First-principles data

* bixbyite In2O3 (No. 206), substitutional gallium on the indium site complexed with substitutional molybdenum on the indium site, charge +2, spin 1/2, on the In site with 6 O at a mean 2.19 Å and the In site with 6 O at a mean 2.19 Å, about C1 symmetry, nucleus: Ga with 5 O at 1.89 to 2.10 Å, part of the defect, 3.51 Å from the atom with the most spin: HSE06 hybrid DFT (remark: the isotropic part lacks core polarization) smallest-magnitude principal value of the ⁶⁹Ga hyperfine tensor 12.2 MHz, intermediate-magnitude principal value of the ⁶⁹Ga hyperfine tensor 12.3 MHz, largest-magnitude principal value of the ⁶⁹Ga hyperfine tensor 13.9 MHz
* GaP, substitutional silicon on the gallium site complexed with a missing phosphorus atom, charge +1, spin 1/2, about Cs symmetry, nucleus: Ga with 3 P at 2.38 to 2.44 Å, 3.65 Å from the atom with the most spin, mean of 2 alike: HSE06 hybrid DFT (remark: this charge is never the stable one; the isotropic part lacks core polarization) smallest-magnitude principal value of the ⁶⁹Ga hyperfine tensor 368 MHz, intermediate-magnitude principal value of the ⁶⁹Ga hyperfine tensor 374 MHz, largest-magnitude principal value of the ⁶⁹Ga hyperfine tensor 421 MHz
* wurtzite GaN (P63mc), Mn on Ga's site next to a vacancy of N, charge +2, spin 3/2, about Cs symmetry, nucleus: Ga with 4 N at 1.93 to 1.95 Å, 3.24 Å from the atom with the most spin, mean of 2 alike: HSE06 hybrid DFT (remark: may be spin-contaminated; the isotropic part lacks core polarization) smallest-magnitude principal value of the ⁶⁹Ga hyperfine tensor 21.3 MHz, intermediate-magnitude principal value of the ⁶⁹Ga hyperfine tensor 22.1 MHz, largest-magnitude principal value of the ⁶⁹Ga hyperfine tensor 27.0 MHz
* rutile SnO2, substitutional fluorine on the oxygen site complexed with substitutional gallium on the tin site, charge +1, spin 1/2, about Cs symmetry, nucleus: Ga with 5 O at 1.89 to 2.18 Å, part of the defect, 2.18 Å from the atom with the most spin: HSE06 hybrid DFT (remark: the isotropic part lacks core polarization) smallest-magnitude principal value of the ⁶⁹Ga hyperfine tensor -31.8 MHz, intermediate-magnitude principal value of the ⁶⁹Ga hyperfine tensor -33.5 MHz, largest-magnitude principal value of the ⁶⁹Ga hyperfine tensor -35.4 MHz
* beta-Ga2O3, substitutional indium on the gallium site complexed with a missing gallium atom, charge -2, spin 1/2, on the Ga site with 4 O at a mean 1.84 Å and the Ga site with 6 O at a mean 2.00 Å, about Cs symmetry, nucleus: Ga with 6 O at 1.93 to 2.06 Å, part of the defect, 3.59 Å from the atom with the most spin: HSE06 hybrid DFT (remark: the isotropic part lacks core polarization) smallest-magnitude principal value of the ⁶⁹Ga hyperfine tensor -0.45 MHz, intermediate-magnitude principal value of the ⁶⁹Ga hyperfine tensor -1.66 MHz, largest-magnitude principal value of the ⁶⁹Ga hyperfine tensor -1.73 MHz